Computed values

When the reaction O-[C5H13O2Si]* + MoOCl4 → O-MoCl4(O[C5H13O2Si])* at a full inhibitor layer of trimethoxy(propyl)silane (bound by Si(nPr)(OMe)3 + H* → SiC5H13O2* + CH4O; 2.8 per nm²), less one molecule per cell, on a-SiO2 (4.1 OH/nm²) (1.45 nm² supercell) is calculated with rev-vdW-DF2//r2SCAN+rVV10 (remark: not checked against measurements; an unconfirmed saddle; one patch of a glass that a learned potential made; the slab has a lower form), the ΔE_TS (vs. separated reactants) is 1.65 eV and the reaction barrier from the adsorbed state is 2.51 eV.
We ran r²SCAN on polar o-Hf0.5Zr0.5O2 with 3.12% of the cations replaced by Ca and 1.56% of the O sites left vacant as compensation ((001) layer under equibiaxial strain of -2%, one Zr16Hf15CaO63 special quasi-random cell, domain-wall-free switching with interchange of spacer and polar sublayers) (remark: not checked against measurements) and found that its energy barrier to polarisation reversal, ΔE_b is 59.2 meV per formula unit, its energy offset of the reversed-polarization state from the starting state, without dopant migration is 22.8 meV per formula unit and its spontaneous polarization P_s (half the switched charge along c) is 53.8 μC/cm2.
We ran rev-vdW-DF2 on the surface reaction CH3CHC_ads → CH2CHC_ads + H_ads on single-crystal Ir(211) and found that its transition-state C–H bond length for the bond being broken is 1.43 Å, its magnitude of the imaginary vibrational wavenumber at the saddle point, slab kept rigid is 706 cm-1, its transition-state net Bader charge of the adsorbate is -0.32 e and its change in forward activation energy on including zero-point energy is -0.13 eV.
When F_O in amorphous In-Ga-Zn-O (In:Ga:Zn = 1:3:6) (oxygen position formerly bound to one gallium (1.79 Å) and two zinc atoms (1.90, 2.00 Å)) is calculated with r²SCAN (remark: a learned potential made the glass; not checked against measurements; one site in one model; in a larger cell the conduction band may take its electrons; a lower form of another sort isn't counted), the charge-state transition level (1+/1-) under the CBM is -0.66 eV.
When H3O⁺-mediated Si–C bond hydrolysis in Si(OSiH3)2(OH)–CH3 (low-k SiCOH cluster model) in aqueous solution (dissociative reaction path, 1 M etchant, 3 added explicit waters) is calculated with PBE0-D3(BJ)/SMD//B3LYP-D4 (remark: this method missed its lab check; probably too high, as the hydronium must stay beside the bond), the Gibbs free energy of activation ΔG‡ at 25 °C for the greatest climb from the reactants or any previously reached minimum is 185.7 kJ/mol and the log10 of the reaction rate per bond in 1/s from the Eyring equation at 25 °C with 1 M etchant is -19.7.
We ran r2SCAN with HSE06 band edges on arsenic replacing boron (AsB) in Al7BN8 [Cm] (chemically ordered alloy) (remark: the host's gap may be too narrow) and found that its charge-state transition level (2+/0) referenced to the VBM is 2.67 eV, its charge-state transition level (2+/0) under the CBM is 2.42 eV, its charge-state transition level (0/2-) referenced to the VBM is 3.97 eV and its charge-state transition level (0/2-) under the CBM is 1.11 eV.
When D019 WIr3 [P63/mmc] (r2SCAN structure) is calculated with r2SCAN + Boltzmann transport with a constant mean free path (remark: this method missed its lab check; the bands' parts of the mean Hall coefficient nearly cancel, so unequal scattering could change even its sign), the Hall carrier density at 295 K from the absolute value of the average Hall coefficient is 11.6 ×10²² cm⁻³ and the Hall mobility per nm of mean free path at 295 K is 0.518 cm2/V·s.
When the vacancy–indium complex (VN–InGa) in GaN (gallium nitride) (spin magnetic moments of 0 and 1 μB in charge states +3 and +2, respectively) is calculated with r²SCAN (remark: one charge would lose its carrier to a band; this method missed its lab check), the charge-state transition level (3+/2+) referenced to the VBM is -0.52 eV and the charge-state transition level (3+/2+) under the CBM is 2.89 eV.
We ran rev-vdW-DF2//r2SCAN+rVV10 on the etch step *RuF5 + *F → RuF6(g) (the Ru is an adatom, and takes F from the terrace) on Ru(0001) with 1.0 F per nm² on its terrace (1.01 nm² cell) (remark: not checked against measurements; the open-shell product is less sure) and found that its reaction energy to the separated products is 5.56 eV and its ΔE_des of the volatile product from its most stable adsorbed configuration located is 4.15 eV.
When an In atom (bonded to 5 O at 2.07 to 2.30 Å) in non-crystalline InGaZnO4 formed by cooling at 270 kelvin per picosecond (quenched, defect-free, sample ID 5) is calculated with LAK on r2SCAN geometries (remark: such values missed their lab check, which had only other elements; a learned potential made the glass), the ¹¹⁵In quadrupolar coupling constant C_Q is 181 MHz.
When the reaction C2H5* → C2H4* + H* on Al-terminated θ-CuAl2(001) precovered with 10.9 O per nm² (1.46 nm² cell) is calculated with harmonic transition-state theory on RPBE//rev-vdW-DF2 (remark: the surface itself rearranges; the layer rearranges into a higher form than its reference, and a lower one may exist; the layer has a lower arrangement that the search missed; may include a further rebuilding of the surface), the base-10 logarithm of the per-site reverse rate constant in s⁻¹ at 300 °C and unit coverages is 12.3.
When an M-phase (P21/c) ZrO2 (-101) film with 8 layers of metal ions and vacuum on both sides (double-sided H2O adsorption, 4 per side per 35 Å² cell) is calculated with one-shot HSE06 on r2SCAN+rVV10 orbitals and geometries (remark: not checked against measurements; some molecules are loosely bound and turn easily; sensitive to the arrangement of H; the k-mesh can miss a band edge), the average bulk-based EA of the two surfaces is 1.67 eV.
When the reaction SiHCl2(a) → SiCl2(a) + H(a) on δ-Ni2Si(100), Ni termination, b < a < c axis convention is calculated with rev-vdW-DF2 (remark: this method missed its lab check), the energy barrier for the surface reaction from the adsorbed initial state is 0.25 eV.
We ran rev-vdW-DF2 on the reaction Rh(acac)2* → Rh(CH3C(O)CHC(CH2)O)(acac)* + H* on Si-terminated MnP-type RhSi(011) (axes b < a < c) (acac: acetylacetonate) (remark: this method puts whole depositions too far uphill) and found that its energy change of the surface reaction, each species adsorbed on its own is 0.35 eV.
We ran r2SCAN+rVV10 with PBEsol's Born charges and ε∞ on Hf-doped anatase TiO2 (2 Hf replacing Ti per 8 f.u.) (single SQS, relaxed to zero stress, space group C2/m, ideal anatase axes with a ≤ b, single domain at 0 K and constant strain) (remark: this method missed its lab check; functionals give different space groups) and found that its average static dielectric constant is 55.0, its ε_a(0) is 92.7, its static relative permittivity along the b axis is 49.4 and its static dielectric constant along c is 22.8.
We ran HSE06 on r2SCAN geometries on an O atom (bonded to 1 In and 3 Zn; 3.42 Å from the defect) at interstitial H (charge -1; as a hydroxyl; nearest metals Zn at 2.4 Å, Zn at 2.4 Å, Zn at 2.5 Å, In at 2.7 Å and In at 3.0 Å) in amorphous In-Zn oxide (In:Zn = 1:1) (remark: such values missed their lab check; a learned potential made the glass; it may ionize in a larger cell; metals trap two of the electrons, and in HSE06 such forms are almost never as stable as charge +1; the sign means little, as η is near 1) and found that its ¹⁷O C_Q is 0.99 MHz.
When the reaction O-H* + MoO2Cl2 → O-MoO2Cl* + HCl at a full inhibitor layer of butylamine (bound by BuNH2 + OH* → C4H10N* + H2O; 3.6 per nm²), less one molecule per cell, on amorphous Al2O3 with 7.2 OH per nm² (1.11 nm² cell) is calculated with HSE06-D3(BJ)//r2SCAN+rVV10 (remark: not checked against measurements; one patch of a glass that a learned potential made; the slab has a lower form), the adsorbed-product state energy with respect to the isolated reactants is -1.30 eV.
We ran ωB97M-V/SMD//B3LYP-D4 on the aqueous cleavage of the Si-N bond of Si(OH)3-N(CH3)2 (a cluster model of SiCN) by F⁻ (3 further explicit waters, etchant at 1 mol/L, associative path) (remark: this method missed its lab check; ωB97M-V's Si-N barriers are far below those from measured etch rates) and found that its gas-phase electronic contribution to the activation free energy at 25 °C is -22.5 kJ/mol, its solvation part of ΔG_act (continuum model, T = 25 °C) is -15.8 kJ/mol, its ZPE correction to the activation free energy at 25 °C is 22.3 kJ/mol, its ΔH_therm contribution to ΔG‡(25 °C) is -6.7 kJ/mol and its entropic component of the activation free energy (−TΔS, 25 °C) is 69.6 kJ/mol.
We ran ωB97M-V//ωB97X-D3(BJ) on the dissociation of gaseous WCl4(OH)⁺ into WCl3(OH) and Cl⁺ (remark: not checked against measurements) and found that its energy of dissociation at 0 K is 7.52 eV.
We ran PBEsol on HSE06 geometries on the hydrogen–boron complex (H_i–B_Si) in Si2N2O (disilicon dinitride oxide) [Cmc21] (charge +1, spin 1/2, about C1 symmetry, nucleus: N with 1 B at 1.64 Å and 2 Si at 1.80 to 1.82 Å, with the most spin) and found that its ¹⁴N isotropic hyperfine coupling constant is 12.9 MHz, its b(¹⁴N) in A∥ = a + 2b is 22.2 MHz, its quadrupolar coupling constant C_Q for nitrogen-14 is 1.15 MHz and its site spin magnetisation (Voronoi-cell integration) is 0.469 electrons.
When an isolated pair of neutral Be and Te atoms (lowest electronic state found, relative to the separate atoms) is calculated with scalar-relativistic CCSD(T) (remark: not checked against measurements), the E_int at R = 0.4 Å is 851.4 eV, the E_int at R = 0.45 Å is 634.7 eV, the E_int at R = 0.5 Å is 482.1 eV, the E_int at R = 0.6 Å is 283.3 eV, the E_int at R = 0.7 Å is 169.8 eV and the E_int at R = 0.8 Å is 105.3 eV.
We ran r2SCAN with HSE06 band edges on hafnium replacing aluminum (HfAl) in ordered In0.125Al0.875N [Cm] (ordered alloy, 4b site with 4 N nearest neighbors at an average distance of 1.89 Å, Δμ_Hf = -4.1 eV and Δμ_Al = -3.06 eV relative to the elemental phases) (remark: not checked against measurements) and found that its charge-state -1 formation energy (E_F at the VB maximum) is 8.10 eV.
We ran ωB97M(2)//PBE0-D3(BJ) on the gas-phase reaction GaCl2(NiPr2) → GaHCl2 + iPrN=CMe2 (remark: not checked against measurements) and found that its ΔH‡ (298 K), one step is 148.1 kJ/mol.
We ran transition-state theory on r2SCAN+rVV10 on the reaction Ru(EtCp)2 → Ru(EtCp)* + EtCp* (Ru(EtCp)2 = bis(ethylcyclopentadienyl)ruthenium) at a full inhibitor layer of acetic acid (bound by AcOH → C2H3O2* + ½ H2; 6.8 per nm²), less one molecule per cell, on Co (0001), bare (1.47 nm² slab cell, gas phase at 10 Pa) (remark: not checked against measurements; from a constrained structure, not a true saddle; the final products' energy is unknown; the inhibitors move aside, over an unknown barrier; with estimated vibrations) and found that its log10 of the net rate per site in s⁻¹ at 150 °C, ignoring competing reactions is -48.3, its log10 of the net rate per site in s⁻¹ at 250 °C, ignoring competing reactions is -39.3 and its log10 of the net rate per site in s⁻¹ at 350 °C, ignoring competing reactions is -33.2.
We ran rev-vdW-DF2 on BHCl2 adsorbed on Mo(321) (remark: this method missed its lab check on binding energies; some starts fell apart, so it may be short-lived) and found that its adsorption free energy in the harmonic approximation at 200 °C and 10 Pa is -1.23 eV, its adsorption free energy in the harmonic approximation at 300 °C and 10 Pa is -0.97 eV and its adsorption free energy in the harmonic approximation at 400 °C and 10 Pa is -0.71 eV.
When tetragonal (P42/nmc) Hf0.5Zr0.5O2 co-doped with La on 6.25% and Sc on 6.25% of the cation sites, with compensating vacancies on 3.12% of the O sites (zero external stress, random alloy modelled by one Hf14Zr14La2Sc2O62 SQS) is calculated with HSE (remark: not checked against measurements; the tetragonal cell is distorted, and is tetragonal only on average), the computed band-gap energy (counting any defect levels) is 5.60 eV.
We ran scalar-relativistic MP2 on an isolated pair of neutral Ne and La atoms (lowest electronic state found, head-on collision, by centre-of-mass energy) (remark: not checked against measurements) and found that its minimum internuclear distance at a collision energy of 1 eV is 2.246 Å, its minimum internuclear distance at a collision energy of 3 eV is 1.911 Å, its minimum internuclear distance at a collision energy of 10 eV is 1.582 Å, its minimum internuclear distance at a collision energy of 100 eV is 0.974 Å, its minimum internuclear distance at a collision energy of 300 eV is 0.746 Å and its minimum internuclear distance at a collision energy of 1000 eV is 0.510 Å.
We ran r2SCAN-D4//ωB97X-D3(BJ) on the gas-phase dissociation Zn(OH)(Me-amd) → Zn(Me-amd) + OH (Me-amd: N,N'-dimethylacetamidinato) (remark: not checked against measurements) and found that its BDE at 0 K is 4.12 eV.
We ran HSE06 ΔSCF on r2SCAN+rVV10 geometries on an F atom (bonded to Mo; F-Mo 1.84 Å) of intact adsorbed MoF6 on clean monoclinic HfO2(-111) surface (adsorbate coverage of 0.76 per nm²) (remark: its lab check passed, but had no case like this; at best metastable, as a reacted form is lower; less sure, as electrons probably drifted into a level that the hole pulls down) and found that its F 1s BE (vs. E_vac of the adsorbate-free surface, one-point calibration to experiment) is 690.48 eV.
We ran HSE06-D3(BJ)//r2SCAN+rVV10 on the etch step (*Ge)(*Si)(*SiCl)GeCl + Cl2(g) → (*Si)(*SiCl)GeCl2 + *GeCl (Cl2 breaking the Ge-Ge back bond) on dimerized Si0.5Ge0.5(100)-(2×1) with all dimer atoms singly capped by chlorine (at the Ge that starts bonded to Cl at 2.16, Si at 2.40, Si at 2.47 and Ge at 2.44 Å, whose 2.44 Å bond breaks, 1.22 nm² cell) (remark: its k-points omit Γ, so the gap may be too wide; one random arrangement of the alloy) and found that its computed pre-reaction bandgap of the thin slab with surface states is 1.89 eV, its highest occupied orbital energy of the initial slab on the absolute vacuum scale is -6.61 eV, its energy of the lowest unoccupied state of the initial slab, referenced to vacuum is -4.72 eV, its computed E_gap (thin slab, incl. surface states, TS) is 0.63 eV and its computed thin-slab band gap including surface states with the products adsorbed is 1.94 eV.
When 2H-MoSe2 (P63/mmc) substitutionally doped with niobium to 3.2×10²⁰ cm⁻³ (2% of the molybdenum sites) (periodically doped bulk layered solid, neutral dopants, cell held at the pristine r2SCAN+rVV10 size and shape, no spin-orbit interaction) is calculated with LAK on r2SCAN+rVV10 geometries (remark: not checked against measurements), the rigid-band E_V − E_F of the undoped host at the same hole density is 0.182 eV and the D(E_F) for rigid bands of the pure host at matched hole density is 2.7e+21 per eV per cm³.
When a neutral B atom interacting with a neutral Sc atom in vacuum (lowest electronic state found, unrestricted calculation) is calculated with scalar-relativistic MP2 (remark: unlike r2SCAN's), the number of unpaired electrons (n_α − n_β) at r = 0.2 Å is 0.00.